Calculated properties

With GFN1-xTB (tight binding), we obtain for SnSi5Ge6 (space group C2) ((010) plane strained biaxially by +2%) an energy relative to the unstrained structure of 6.123 meV per atom and a ⟨σ∥⟩ (tension positive) of 2.022 GPa. With PET-OMat-S (machine-learned potential), we obtain for In2GaP3 (space group P3m1) (ε = +1.5% along [0001], all other strain components zero) an energy relative to the unstrained structure of 2.121 meV per atom and a stress along the uniaxial loading direction (positive for tension) of 1.853 GPa. Calculations on BaCdSb2 (space group I4/mmm) ((001) plane strained biaxially by -1.5%) with r2SCAN yield an energy relative to the unstrained structure of 4.385 meV per atom and a ⟨σ∥⟩ (tension positive) of -1.427 GPa. With r2SCAN, we obtain for In2TeS (space group Fmmm) ((001) plane strained biaxially by +1.6%) an energy relative to the unstrained structure of 2.517 meV per atom and a ⟨σ∥⟩ (tension positive) of 0.839 GPa. With PBE+D3(BJ), we obtain for SrHgPBr (space group Pmm2) (-1% [010] uniaxial strain) an energy relative to the unstrained structure of 0.423 meV per atom and a stress along the uniaxial loading direction (positive for tension) of -0.461 GPa. Calculations on Cd3HgTe4 (space group Pm) (-3% [010] uniaxial strain) with optB88-vdW yield an energy relative to the unstrained structure of 3.480 meV per atom and a stress along the uniaxial loading direction (positive for tension) of -0.984 GPa. Calculations on HfZrS3Se (space group P3m1) (ε = +2% along [0001], all other strain components zero) with MACE-MPA-0+D3(BJ) (machine-learned potential) yield an energy relative to the unstrained structure of 1.093 meV per atom and a stress along the uniaxial loading direction (positive for tension) of 0.719 GPa. Calculations on Co2GeSi (space group P2_1) (under biaxial strain of +1% in the (001) plane, other dimensions fixed) with SevenNet-0 (machine-learned potential) yield an energy relative to the unstrained structure of 2.635 meV per atom and a ⟨σ∥⟩ (tension positive) of 3.483 GPa. Calculations on SnGe5N8 (space group R-3m) (-1.6% biaxial strain in the (11-20) plane) with r2SCAN yield an energy relative to the unstrained structure of 10.11 meV per atom and a ⟨σ∥⟩ (tension positive) of -9.171 GPa. With PET-OMAD-S (machine-learned potential), we obtain for CdZn7Te8 (space group R3m) ((0001) plane strained biaxially by +1%) an energy relative to the unstrained structure of 1.642 meV per atom and a ⟨σ∥⟩ (tension positive) of 0.909 GPa. With PBEsol, we obtain for AuTe2I (space group Pmma) (under biaxial strain of +3% in the (010) plane, other dimensions fixed) an energy relative to the unstrained structure of 11.65 meV per atom and a ⟨σ∥⟩ (tension positive) of 1.955 GPa. With PET-MAD-S 1.6+D3(BJ) (machine-learned potential), we obtain for NaBaZrBiO6 (space group F-43m) ((001) plane strained biaxially by +2.4%) an energy relative to the unstrained structure of 16.52 meV per atom and a ⟨σ∥⟩ (tension positive) of 7.315 GPa. Calculations on C15 MgZn2 ((001) plane strained biaxially by -2%) with r2SCAN (remark: doubtful) yield an energy relative to the unstrained structure of 7.482 meV per atom. With PBEsol, we obtain for MoCo2 (space group Fd-3m) (under biaxial strain of +2.4% in the (001) plane, other dimensions fixed) (remark: doubtful) an energy relative to the unstrained structure of 22.66 meV per atom. Calculations on K2TaSbO6 (space group P4/mmm) (+3% [110] uniaxial strain) with r2SCAN yield an energy relative to the unstrained structure of 10.04 meV per atom and a stress along the uniaxial loading direction (positive for tension) of 8.702 GPa. Calculations on L10 FeNi (space group P4/mmm) (-3% uniaxial strain along [110], other dimensions held) with PET-OMat-S (machine-learned potential) yield an energy relative to the unstrained structure of 6.906 meV per atom and a stress along the uniaxial loading direction (positive for tension) of -6.461 GPa. Calculations on CeAlSn (space group I4_1md) (under biaxial strain of -2.4% in the (001) plane, other dimensions fixed) with PET-OMat-S (machine-learned potential) yield an energy relative to the unstrained structure of 11.47 meV per atom and a ⟨σ∥⟩ (tension positive) of -3.188 GPa. With PET-OMat-S (machine-learned potential), we obtain for Mn2NiZn (space group P4/mmm) (+1% [100] uniaxial strain) an energy relative to the unstrained structure of 0.171 meV per atom and a stress along the uniaxial loading direction (positive for tension) of 0.385 GPa. Calculations on Ti7NbC4 (space group R3m) ((10-10) plane strained biaxially by -2.4%) with GFN1-xTB (tight binding) yield an energy relative to the unstrained structure of 14.29 meV per atom and a ⟨σ∥⟩ (tension positive) of -8.796 GPa. Calculations on SrMnCoAs2 (space group I-4m2) (-1.6% biaxial strain in the (001) plane) with PBEsol (remark: doubtful) yield an energy relative to the unstrained structure of 2.052 meV per atom. Calculations on TiNbN2 (space group P4/mmm) (-1.6% uniaxial strain along [001]) with PBE yield an energy relative to the unstrained structure of 4.910 meV per atom and a stress along the uniaxial loading direction (positive for tension) of -10.25 GPa. With EAM (force field), we obtain for B11 TiAg ((001) plane strained biaxially by +1.5%) an energy relative to the unstrained structure of 1.595 meV per atom and a ⟨σ∥⟩ (tension positive) of 0.855 GPa. With PBEsol, we obtain for Rb4HCl3 (space group P4/mmm) ((100) plane strained biaxially by -1%) an energy relative to the unstrained structure of 0.798 meV per atom and a ⟨σ∥⟩ (tension positive) of -0.296 GPa. Calculations on a sheet of HfSnS2Se2 (+2% uniaxial strain in its plane, at right angles to a shortest lattice vector, other dimensions held) with PBE yield an energy relative to the unstrained structure of 2.380 meV per atom and an in-plane uniaxial stress (+ tensile, − compressive) of 0.885 N/m.